OFR2 gives Zn_Al (site 2 of 4) in Al8NbHf3 (space group Cm, No. 8) (1/24 substitution) a DOS within ~0.4 eV of E_F of 0.378 states/eV per atom. DFT (r2SCAN) gives Sc2La2Ge2N (space group I4/mmm, No. 139) a V/N of 22.1 Å³/atom. DFT (LDA) gives IrSrSi (space group P4/nmm, No. 129) a DOS within ~0.2 eV of E_F of 0.502 states/eV per atom. DFT (r2SCAN) predicts that Cs2PtIClBr2 (space group Pm) has an elastic Debye temperature θ_D of 108.2 K.